With DFT (r2SCAN), we obtain for the (10-17) facet of rhombohedral La2SnTe in R-3m, no. 166 an electron work function of 3.76 eV.
With optB86b-vdW, we obtain for tetragonal BaSbSe2F in P4/nmm, no. 129 a calculated minimum direct band gap of 0.08 eV.